DFT results

* Pt7Co2 [P-31m]: LDA net magnetization 0.64 μB/atom
* C40 chromium disilicide [P6222], +0.5% [0001] uniaxial strain: GW (G0W0@PBE) calculated bandgap 0.51 eV [expt.: unstrained CrSi2 (P6222): band gap = 0.3 eV (approximate)]
* MgGeIn2Sb2O8 [Cm]: SevenNet-0 (machine-learned potential) (remark: doubtful: it relaxed to a cell whose proportions differ from the given one's by over 8%) wavenumber of the lowest-lying optical phonon at the Brillouin zone centre (negative if imaginary) 56.46 cm-1
* ZrCu2BeS4 [P1]: HSE06 formation energy from the elements -1.00 eV/atom
* Au5Sn [R32], -3% biaxial strain in the (0001) plane: HSE06 calculated bandgap 0.00 eV [expt.: unstrained Au5Sn (R32): band gap = 0 eV (a metal, no gap)]
* CdPb5SeTe5 [P3m1]: WC calculated Eg^dir 0.739 eV
* GaZnCr2 [I4/mmm]: r2SCAN (remark: doubtful) net magnetization 0.00 μB/atom
* Cd2MgCl6 [C2/m]: r2SCAN+rVV10 formation energy from the elements -1.69 eV/atom